First-principles data

Calculations on Al3 B4 N4 P3 (space group Imm2, #44) with OFR2 (remark: doubtful) yield a density of states within about 0.4 eV of the Fermi energy of 0.135 states/eV per atom.